{"formula": "cluster of 3 Cu atoms on the clean β-Mo2N(001) surface", "case": "minimum-energy configuration found, non-reacted with the surface", "xc": "RPBE", "remark": "the same calculation in r2SCAN+rVV10 missed its lab check; a much lower form may have been missed", "binding energy per atom against isolated adatoms (positive if bound) [eV]": 0.00, "energy per atom relative to the bulk metal [eV]": 0.41, "binding energy per atom against free atoms (positive if bound) [eV]": 2.63}
{"formula": "a 2-atom Pt cluster on bare cubic TaN(100), distorted", "case": "lowest form found, unreacted with the surface", "xc": "r2SCAN+rVV10", "remark": "this method missed its lab check; rests on an intact structure that is metastable against reacting with the surface; the program warned about an electronic state; the slab's magnetism may be an artefact; a soft, vacancy-free slab, unlike the real crystal", "binding energy per atom against isolated adatoms (positive if bound) [eV]": 0.29, "energy to detach one atom as an isolated adatom [eV]": 0.57}
{"formula": "Nb_3 on monolayer h-BN", "case": "minimum-energy configuration found, non-reacted with the surface", "xc": "r2SCAN+rVV10", "remark": "this method missed its lab check", "binding energy per atom against isolated adatoms (positive if bound) [eV]": 2.52, "energy to detach one atom as an isolated adatom [eV]": 4.47, "energy per atom relative to the bulk metal [eV]": 3.31, "binding energy per atom against free atoms (positive if bound) [eV]": 3.45}
{"formula": "a 5-atom In cluster on bare monoclinic HfO2(-111)", "case": "lowest form found, unreacted with the surface", "xc": "rev-vdW-DF2", "remark": "the same calculation in r2SCAN+rVV10 missed its lab check; a larger cell may hold a lower, longer shape; the flat form isn't level", "binding energy per atom against isolated adatoms (positive if bound) [eV]": 0.56, "energy to detach one atom as an isolated adatom [eV]": 0.77, "binding energy per atom against free atoms (positive if bound) [eV]": 1.88, "energy to split into adsorbed clusters of 3 and 2 atoms [eV]": 1.06}